DFT results

MnPdSi (P-62m); r2SCAN; crystallographic density Dx: 7.37 g/cm³; E_coh: 4.52 eV/atom; Fermi-level density of states: 0.41 per eV per atom
cubic AgPd3S4 (Pm-3n); r2SCAN; crystallographic density Dx: 6.42 g/cm³; E_coh: 3.63 eV/atom; Fermi-level density of states: 0.57 per eV per atom
rhombohedral K2Mn2O9Se2 (R3m); r2SCAN+U; crystallographic density Dx: 3.94 g/cm³
LiPt2Al (Fm-3m); r2SCAN; crystallographic density Dx: 13.27 g/cm³; E_coh: 5.13 eV/atom; Fermi-level density of states: 0.48 per eV per atom
monoclinic F7In2Na (C2); r2SCAN; crystallographic density Dx: 5.23 g/cm³; decomposition energy (negative if stable): 17 meV atom⁻¹; E_coh: 4.04 eV/atom
tetragonal As2NiSrV (P4/nmm); r2SCAN; crystallographic density Dx: 5.90 g/cm³; E_coh: 4.15 eV/atom; Fermi-level density of states: 0.51 per eV per atom
cubic CoRhSnZr (F-43m); r2SCAN; crystallographic density Dx: 9.37 g/cm³; E_coh: 5.41 eV/atom; Fermi-level density of states: 0.16 per eV per atom
tetragonal Cu2O4Si (I-42m); r2SCAN; crystallographic density Dx: 4.56 g/cm³; decomposition energy (negative if stable): 110 meV atom⁻¹; E_coh: 5.02 eV/atom
tetragonal Ag4BaGa4 (I422); r2SCAN; crystallographic density Dx: 7.18 g/cm³; decomposition energy (negative if stable): 125 meV atom⁻¹; E_coh: 2.92 eV/atom; Fermi-level density of states: 0.19 per eV per atom
hexagonal Na2O2 (P-62m); r2SCAN; crystallographic density Dx: 2.67 g/cm³; decomposition energy (negative if stable): -83 meV atom⁻¹; E_coh: 3.16 eV/atom; vs experimental value: density = 2.6 g/cm³ (hexagonal)
rhombohedral Ge3MnO7 (R-3); r2SCAN+U+rVV10; crystallographic density Dx: 5.31 g/cm³; decomposition energy (negative if stable): 108 meV atom⁻¹
monoclinic AgI4Sb (P2/m); r2SCAN+rVV10; crystallographic density Dx: 5.59 g/cm³; decomposition energy (negative if stable): 15 meV atom⁻¹; E_coh: 2.28 eV/atom